Calculated properties

r²SCAN predicts that S on O's site in bixbyite In2O3 [Ia-3] (charge 0, C1 symmetry, local vibrational mode: the only one, mainly a stretch of In-S, in a phonon gap) (remark: may lie within the host's longitudinal optical band) has a mode kinetic energy fraction on the defect S of 0.25, a modal KE fraction (In neighbour, 2.49 Å from defect S) of 0.16, a modal KE fraction (In neighbour, 2.35 Å from defect S) of 0.05 and an angle between ⟨111⟩ and the displacement of the defect S atom of 7 °.
ωB97M-V/C-PCM//B3LYP-D4 gives the aqueous cleavage of the Si-O bond of Si(OH)3-OH by water (helped by HF) (3 further explicit waters, etchant at 1 mol/L, associative path) (remark: this method missed its lab check) a Gibbs energy of activation at 25 °C taken as the largest increase from the reactants or any preceding minimum of 85.7 kJ/mol and a log10 of the reaction rate per bond in 1/s from the Eyring equation at 25 °C with 1 M etchant of -2.2.
HSE06 predicts that an interfacial O-vacancy–NH complex at the amorphous SiO2/β-Ga2O3(-201) interface (interface 1, 1.0 Å deep in β-Ga2O3) (remark: one site in one model; not checked against measurements) has a NH-radical binding energy (bound if >0), q = 0 before and after binding of 5.60 eV, a binding energy (positive if bound) relative to a free NH radical (Fermi level at mid-gap of β-Ga2O3) of 4.88 eV and a binding energy (positive if bound) relative to a free NH radical (Fermi level at the CBM of β-Ga2O3) of 5.60 eV.
r²SCAN gives a Si-on-Hf antisite defect (SiHf) in zircon-type HfSiO4 (total magnetic moment 0 μB for q = 0 and 1 μB for q = -1) (remark: this method missed its lab check) a (0/−) thermodynamic transition level above the valence band edge of 4.32 eV and a (0/−) thermodynamic transition level below the conduction band edge of 1.67 eV.
harmonic transition-state theory on optB88-vdW//rev-vdW-DF2 gives the reaction Al(dmap)Cl2* → Al(dmap)Cl* + Cl* on Al-terminated NiAl(100) (dmap: 1-dimethylamino-2-propoxide) (remark: the same calculation in rev-vdW-DF2 missed its lab check on barriers) a log10(k_1/s⁻¹), forward step, T = 200 °C of 12.0, a log10(k_1/s⁻¹), forward step, T = 300 °C of 12.1, a log10(k_1/s⁻¹), forward step, T = 400 °C of 12.1, a common logarithm of the rate constant of the back reaction in s⁻¹ per site, at 300 °C and unit coverages of 10.2 and a log10 of the reactive sticking coefficient at 300 °C of 0.0.
optB86b-vdW on r2SCAN geometries gives Y impurity in hexagonal TaN (tantalum nitride) [P-62m, hexagonal] (chemical potentials bounded by the elemental phases or spontaneous vacancy formation, competing compounds not considered) (remark: the same calculation in r2SCAN missed its lab check; may not be converged with the cell's size; this route is in doubt) an activation energy for Ta-vacancy-mediated diffusion at equilibrium under Ta-rich conditions, referenced to the most stable site of 6.68 eV and a Q (V_Ta mechanism, equilibrium, N-rich, from the most stable site) of 3.99 eV.
r2SCAN+rVV10 predicts that the band of the wag of NH2 bonded to Hf and Si (one mode per cell) at the reacting site after the step N-Hf(NH2)(NMe2)2* + NH3 → N-Hf(NH2)2(NMe2)* + HNMe2 (earlier: Hf(NMe2)4 binds at N-H and loses NMe2 as HNMe2, then NH3 replaces the grafted group's NMe2 with NH2, releasing HNMe2) on β-Si3N4(0001) with 6.0 NH2 and 6.0 NH per nm² (1.5 nm² cell) (remark: such values missed their lab check in r2SCAN+rVV10; the product may have lower forms) has a band position (harmonic approximation) of 810 cm⁻¹.
G0W0@ωB97X-D3(BJ)//ωB97X-D3(BJ) predicts that gaseous RuHF2 (name: difluorohydridoruthenium) (remark: not checked against measurements) has a BE of occupied level 1 (levels counted from the highest, degeneracies grouped) of 10.6 eV, a BE of occupied level 2 (levels counted from the highest, degeneracies grouped) of 11.2 eV, a BE of occupied level 3 (levels counted from the highest, degeneracies grouped) of 11.4 eV, a BE of occupied level 4 (levels counted from the highest, degeneracies grouped) of 12.1 eV, a BE of occupied level 5 (levels counted from the highest, degeneracies grouped) of 13.3 eV and a BE of occupied level 6 (levels counted from the highest, degeneracies grouped) of 14.0 eV.
r²SCAN gives As substituting for Si at the (114)[1-10] symmetric tilt grain boundary in C11b WSi2 (substituting for Si 3.5 Å from the boundary plane, one solute atom per 0.82 nm²) (remark: not checked against measurements) a segregation energy relative to a substitutional site in bulk WSi2 (negative = favorable segregation) of -0.20 eV.
r2SCAN+rVV10 predicts that wurtzite AlN with 37.5% Mg and 12.5% Mo on the cation sublattice (fully relaxed, one Al24Mg18Mo6N48 SQS, lowest unconstrained polarization switching pathway found for 48 f.u.) (remark: an electronic state is unsure; the saddle is unconfirmed) has a transition-state volume per cation of 22.42 Å^3 and a c/a (TS) of 1.406.
HSE06 predicts that Al on Sc's site next to a vacancy of Sc in cubic Sc2O3 [Ia-3] (in its lowest form at each charge) (remark: the pair may not be bound; not checked against measurements) has a lowest principal value of the elastic dipole tensor for q = -3, E_F = E_VBM (positive = expansive) of -0.7 eV, an elastic dipole P_mid (intermediate eigenvalue, positive for outward expansion of the crystal), charge -3, E_F = VBM of 1.4 eV and a largest principal elastic dipole component, q = -3, Fermi level referenced to and set at the VBM (positive sign for lattice dilation) of 8.3 eV.
transition-state theory on PBEsol with r2SCAN+rVV10's prefactor gives a Ta monomer on W(100) (remark: the same calculation in r2SCAN+rVV10 missed its lab check on barriers) a jump rate per path in the next-easiest direction after the easiest at 25 °C of 1.1e-18 s⁻¹, a jump rate per path in the next-easiest direction after the easiest at 100 °C of 1.4e-12 s⁻¹, a jump rate per path in the next-easiest direction after the easiest at 250 °C of 1.3e-05 s⁻¹ and a jump rate per path in the next-easiest direction after the easiest at 400 °C of 0.096 s⁻¹.
PBEsol on r2SCAN geometries gives Hf_W substitutional defect in amorphous WSi2 (site-averaged) (remark: not checked against measurements; a learned potential made the glass; only 2 sites gave a value; sites were chosen for an easy hop of the host's atom) a binding energy with an adjacent tungsten vacancy, positive when binding is favorable of -0.12 eV.
RPBE//rev-vdW-DF2 gives the loss of one Cl atom from adsorbed RhCl(PF3)2 to the Rh(211) surface, leaving Rh(PF3)2* and Cl*, at a boron precoverage of 11.2 atoms per nm² (periodic surface cell of 1.78 square nanometres) (remark: the surface itself rearranges; only an estimate, as no saddle converged; the clean surface's value is doubtful) a difference in gas-referenced transition-state energy between the covered and clean surfaces (covered − clean) of 0.19 eV.
r2SCAN+rVV10 predicts that a single Co adatom on Cu(110) under 1.5% of biaxial compression has an energy change upon incorporation by exchange with a surface atom of -0.030 eV.
HSE06 on r2SCAN+rVV10 geometries gives tetragonal (P42/nmc) ZrO2 with N on 3.12% of the anion sites and compensating vacancies on 1.56% of the O sites (clamped to the polar phase's (001) plane at 0% biaxial strain, in its own lowest orientation, Zr32O61N2 cell) (remark: the same calculation in r2SCAN+rVV10 missed its lab check) an energy above the polar Pca2_1 film of 25.6 meV per formula unit.
r2SCAN-D4//rev-vdW-DF2 gives solid Tm(C2H12B2N)3(thf) (C2H12B2N has SMILES [BH3-][N+]([BH3-])(C)C) (P21/c phase, molecular solid, 4 formula units in each primitive cell) (remark: the same calculation in rev-vdW-DF2 missed its lab check on differences between like compounds) a molar enthalpy of sublimation at T = 298 K of 128.7 kJ/mol.
HSE06 gives Ca on Sb's site in rhombohedral Sb2Te3 [R-3m] a minimum Ca–Te interatomic distance in charge state -1 of 3.14 Å and an off-centre displacement of the Ca atom at charge -1 of 0.06 Å.
r2SCAN on HSE06 geometries predicts that Si at the Ge position next to a Ge vacancy defect (SiGe–VGe) in argutite (GeO2) (charge -3, spin 1/2, about C1 symmetry, nucleus: Si with 6 O at 1.76 to 1.81 Å, part of the defect, 1.8 Å from the atom with the most spin) has a spin-up minus spin-down electron count in the atom's Voronoi cell of -0.011 electrons.
LAK on r2SCAN geometries predicts that an O atom (bonded to 2 In and 2 Zn at 1.92 to 2.18 Å) in amorphous In-Zn oxide (In:Zn = 1:2) (defect-free, quenched sample 6) (remark: such values missed their lab check; a learned potential made the glass; the sign means little, as η is near 1) has a C_Q (e²qQ/h) of ¹⁷O of 1.18 MHz.
HSE06-D3//r2SCAN+rVV10 gives N adatom on H-terminated Ge(110) (one H per top-layer Ge atom) (coverage 0.74 per nm², reacted: NH2 (with H2 from the surface, on Ge)) (remark: not checked against measurements; other products may be lower) a reactive adsorption energy relative to the gas-phase molecule (negative = exothermic) of -4.90 eV.
HSE06-D3(BJ)//r2SCAN+rVV10 predicts that the reaction Al(NH2)3* → Al(NH2)3(g) at the added Al atom (originally bonded to 5 F) on α-AlF3(01-12) with one extra AlF3 formula unit (in-plane supercell area: 1.92 nm2) (remark: not checked against measurements) has an etch product desorption energy of 4.95 eV.
HSE06 gives F on O's site next to Sr on La's site in hexagonal La2O3 [P-3m1] (charge +1, spin 1/2, on the O site with 6 La at a mean 2.73 Å, about C1 symmetry, nucleus: Sr with 6 O at 2.38 to 2.83 Å and 1 F at 2.82 Å, part of the defect, 2.83 Å from the atom with the most spin) (remark: a lower, rearranged state exists) a f component of the site's PAW-sphere spin magnetisation of 0.001 electrons.
r²SCAN gives a regular C-C bond with added H near the interface of SiO2 on the polar faces of 4H-SiC (model 4) (1.1 Å into the 4H-SiC from interface 1, the Si face, (0001), of 4H-SiC against SiO2) (remark: one site in one model; not checked against measurements) a hydrogen binding energy (> 0 if bound) relative to the interstitial 7.2 Å within 4H-SiC, E_F at the CBM of 4H-SiC of 1.16 eV.